First-principles data

1. adsorbate-free Ru(0001), surface Ru atom (bonded to 9 Ru, and to S of the adsorbate; 0.1 Å above the adsorbate-free surface's top heavy atom; one of 2 alike) beside reacted SF4 (split into F3S (on Ru) and F (on Ru)), at a coverage of 0.99/nm²: PBEsol ΔSCF on r2SCAN+rVV10 geometries (remark: its lab check passed, but had no case like this; other products may be lower) Ru 3d5/2 core-level binding energy relative to EF (calibrated against one experimental peak) 279.70 eV, Ru 3d5/2 BE shift from the substrate signal -0.29 eV
2. pristine RuAl (110) facet, surface Ru atom (bonded to 6 Al and 4 Ru, and to N of the adsorbate; 0.1 Å above the adsorbate-free surface's top heavy atom; one of 2 alike) beside intact adsorbed benzotriazole, at a coverage of 1.00/nm²: PBEsol ΔSCF on r2SCAN+rVV10 geometries (remark: its lab check passed, but had no case like this; its calibration, in a metal, may not carry over) Ru 3d5/2 core-level binding energy relative to EF (calibrated against one experimental peak) 278.86 eV